{"compound": "Ru(CH2CHCH2)2(cod) adsorbed on Ru(0001) precovered with 7.5 O per nm²", "system": "1.59 nm² cell, cod: 1,5-cyclooctadiene", "method": "RPBE//rev-vdW-DF2", "remark": "the same calculation in rev-vdW-DF2 missed its lab check on clean surfaces; it may split as it lands", "change in adsorption energy from the clean surface (positive if weaker) [eV]": -0.18}
{"compound": "α-cristobalite SiO₂(101) surface with 4.9 single silanol groups per nm²", "system": "band of the symmetric Hf-O stretch of O bonded to C and Hf (mixed with the O-C stretch of CH3 bonded to O; one mode per cell) at the reacting site after the step O-Hf(OMe)3* + H2S → O-Hf(OMe)2(SH)* + MeOH (earlier: Hf(OMe)4 monomer binds at O-H and loses OMe as MeOH), 1.6 nm² cell", "method": "r2SCAN+rVV10", "remark": "the product may have lower forms", "mean length of the stretching bonds [Å]": 1.918, "Cartesian force constant between the bond's two atoms (along the bond) [eV/Å²]": 23.5}